DFT results

crystal & space group & case & method & remark & ionization energy [eV] & observed \\
\hline
wurtzite MgO & P63mc & (10-10) surface, 17.2 Å film & r²SCAN & - & 5.67 & MgO (Fm-3m): ionisation energy = 6.7 eV (MIES) \\
Cr$_2$I$_2$ClBr$_3$ & - & free-standing 2D crystal & GGA-PBE & doubtful & 6.22 & - \\
fluorite-type strontium chloride(110) & Fm$\bar{3}$m, No. 225 & 17.1 Å film & GGA-PBEsol & - & 6.15 & - \\
PbZnS$_2$ (lead zinc sulfide) & Cm, No. 8 & (010)-oriented surface, 3.7 Å film & LDA & - & 5.76 & - \\
AgCl (silver(I) chloride) & P6$_3$mc, No. 186 & (10$\bar{1}$0)-oriented surface, 7.3 Å film & GGA-PBEsol & - & 6.17 & AgCl (Fm-3m): ionisation energy = 7.55 eV (UPS) \\
Hf$_2$TiS$_6$ (hafnium titanium sulfide) & - & free-standing 2D crystal & revPBE & - & 6.04 & - \\
trigonal Te & P3121 & (0001) surface, 6.0 Å film & HSE03 & - & 5.50 & Te (P3121): ionisation energy = 4.9 eV (photoemission threshold) \\
ordered Cd$_{0.5}$Zn$_{0.5}$F$_2$(010) & Cmmm, No. 65 & 14.0 Å film & GGA-PBEsol & - & 8.14 & - \\
Sn2SSe & Amm2 & sheet, 2 layers & LDA & doubtful & 4.35 & - \\
Cu$_2$Te$_4$BrCl & - & free-standing 2D crystal & HSE06 & - & 5.99 & - \\
BaClBr & P4/nmm & (100) surface, 7.4 Å film & SCAN & - & 7.43 & - \\
Hg$_2$ZnTe$_3$ (mercury zinc telluride) & Imm2, No. 44 & (010)-oriented surface, 6.9 Å film & r²SCAN & - & 5.21 & - \\